When a C atom (in C7H12NOZr; bonded to 3 H and N; one of 2 alike) of the adsorbed product of the step O-Zr(C5H5)(NMe2)2* + H2O → O-Zr(C5H5)(NMe2)(OH)* + HNMe2 (earlier: ZrCp(NMe2)3 binds at O-H and loses NMe2 as HNMe2) on (-111)-oriented monoclinic HfO2 after surface hydroxylation (2.3 × 10¹⁴ terminal and 2.3 × 10¹⁴ bridging OH groups/cm²) (areal coverage of 0.76 per square nanometer) is calculated with r2SCAN ΔSCF on r2SCAN+rVV10 geometries (remark: not checked against measurements; the product may have lower forms), the C 1s BE shift vs. C bonded to 3 H and N in ZrCp(NMe2)3(g) is -0.45 eV, the initial-state part of the C 1s shift (relative to C bonded to 3 H and N in gaseous ZrCp(NMe2)3) is 0.59 eV and the screening contribution to the C 1s CLS vs. C bonded to 3 H and N in gas-phase cyclopentadienyl tris(dimethylamido)zirconium is -1.04 eV.
When CH3CH2CH3* → CH3CHCH3* + H* on Al/Cu-terminated η2-CuAl(001) (axes b < c < a) is calculated with optB88-vdW//rev-vdW-DF2 (remark: the same calculation in rev-vdW-DF2 missed its lab check), the barrier height from the adsorbed reactant to the transition state is 1.33 eV and the Ea,app (from the gas-phase reactant) is 0.96 eV.
We ran HSE06 on a Si dangling bond with three N back-bonds and added NH2 near the Si3N4 interface on the polar faces of GaN (depth 1.0 Å in a-Si3N4 from interface 2 with the N face (000-1) of GaN) (remark: one site in one model; the site was built around H, so may be tight; a lower structure may be missing; not checked against measurements) and found that its passivation reaction energy (negative if exothermic) exchanging atoms with N2 molecules and H2 molecules at a Fermi level at mid-gap of GaN is -1.32 eV and its passivation ΔE (exothermic negative) for reaction with NH3 giving off 1/2 H2, Fermi level at gap center of GaN is -0.20 eV.
We ran r2SCAN ΔSCF on HSE06 geometries on an O atom (bonded to 1 H at 0.97 Å and 3 Al at 1.91 to 1.99 Å; bonded to the added H; 4.6 Å into the amorphous Al2O3 from the interface) at interstitial H (charge +1; 3.6 Å into the amorphous Al2O3 from the interface) in a stack of Al2O3 on In3GaZn2O8 (both amorphous) (remark: atoms' shifts narrowly missed their lab check; one small model of the interface; includes a wider rearrangement of the stack) and found that its O 1s core-level shift (CLS) referenced to the same atom in the defect-free cell is 3.33 eV.
When an O atom (bonded to 4 Zn; 3.83 Å from the defect) at interstitial H (charge -1; as a hydroxyl; nearest metals Zn at 2.3 Å, Zn at 2.5 Å, Zn at 2.8 Å, Zn at 3.0 Å and Zn at 3.4 Å) in a-GaZnO (Ga:Zn = 1:5) is calculated with HSE06 on r2SCAN geometries (remark: such values missed their lab check; a learned potential made the glass; metals trap two of the electrons, and in HSE06 such forms are almost never as stable as charge +1; includes a lasting rearrangement of the glass), the ¹⁷O NMR quadrupolar coupling parameter C_Q is -2.21 MHz.
When an O atom (bonded to 1 In and 2 Ga; 3.65 Å from the defect) at an O vacancy with one H 3.6 Å away (charge -1; as H on metal; the missing O was bonded to 1 Ga and 3 Zn; the metals nearest to the vacant site are Zn at 1.2 Å, Ga at 1.6 Å, Zn at 2.4 Å, Ga at 3.0 Å and Ga at 3.5 Å) in amorphous In-Ga-Zn-O (In:Ga:Zn = 1:3:2) is calculated with r2SCAN (remark: such values missed their lab check; a learned potential made the glass; metals trap two of the electrons, and in HSE06 such forms are almost never as stable as charge +1), the ¹⁷O NMR quadrupolar coupling parameter C_Q is 5.64 MHz and the asymmetry parameter of the nuclear quadrupole interaction is 0.45.
When an extra O atom in amorphous TaB2 (in one cell, at the most stable site, with nearby atoms B 1.49, Ta 2.07, Ta 2.14, Ta 2.17 Å away) is calculated with r2SCAN (remark: a most stable site has a host atom moved to another place, and a lower one may have been missed; a learned potential made the glass), the wavenumber of the lowest of three localised oxygen modes in a rigid host is 467 cm⁻¹, the vibrational wavenumber of O in the frozen host (intermediate of three modes) is 471 cm⁻¹ and the oxygen vibrational wavenumber in the fixed host (highest of three modes) is 723 cm⁻¹.
We ran RPBE on rescaled r2SCAN geometries on a free-standing 1.06 nm thick (100) film of TiN [Fm-3m] (5 atomic layers, with 5.6 Cl atoms/nm² adsorbed in an ordered layer on the top face, 300 K, current along [001]) (remark: not checked against measurements) and found that its width-normalized ballistic conductance is 13.7 G₀/nm, its area-normalized ballistic conductance is 0.993 ×10¹⁵ S/m², its Sharvin conductance per unit area relative to the bulk value is 0.904, its conductivity relative to bulk at the same constant relaxation time is 0.785 and its ballistic conductance ratio G/G_clean (same crystallographic direction) is 0.856.
When the reaction 1/2 Br2(g) → Br(surface) on Pd(111) surface carrying 3.8 adsorbed bromine atoms per nm², with no termination before adsorption (0.79 nm² supercell) is calculated with r2SCAN+rVV10 (remark: this method missed its lab check; its electronic state is in doubt; r2SCAN+rVV10's magnetism here may be an artefact), the mean energy change of the reaction on going from zero to this coverage is -2.13 eV and the mean energy of reaction for raising the coverage from 1.3 per nm² to this value is -2.12 eV.
When the reaction [Ge(C2O4)(OH)3(H2O)]⁻(aq) + C2H2O4(aq) ⇌ [Ge(C2O4)2(OH)(H2O)]⁻(aq) + 2 H2O (ligand, in any protonation state: oxalate) is calculated with PBE0-D3(BJ)/SMD//B3LYP-D4 with 12 explicit outer waters (remark: not checked against measurements, and ωB97M-V/SMD's mean absolute error on binding constants is 2.5 log units), the common logarithm of the reaction equilibrium constant at 25 °C is 6.3.
We ran harmonic transition-state theory on optB88-vdW//rev-vdW-DF2 on the bond-breaking step MoF6* → MoF5* + fluorine adatom on molybdenum (110) with a preadsorbed CO density of 10.7 nm⁻² (supercell area of 1.12 nm²) (remark: the same calculation in rev-vdW-DF2 missed its lab check on clean surfaces' barriers; any barrier to entering the layer is left out; may be too fast, as any rise to the separated fragments isn't counted) and found that its log10(reaction probability per collision from the gas) at 300 °C, site blocking by the layer ignored is -3.8.
We ran ωB97M-V//ωB97X-D3(BJ) on the ligand redistribution BH2CH3(g) + SiH4(g) → BH3(g) + SiH3CH3(g) and found that its ratio of the Eckart tunneling-corrected to the uncorrected rate constant for the highest TS at 100 °C is 1, its ratio of the Eckart tunneling-corrected to the uncorrected rate constant for the highest TS at 200 °C is 1, its ratio of the Eckart tunneling-corrected to the uncorrected rate constant for the highest TS at 300 °C is 1 and its ratio of the Eckart tunneling-corrected to the uncorrected rate constant for the highest TS at 400 °C is 1.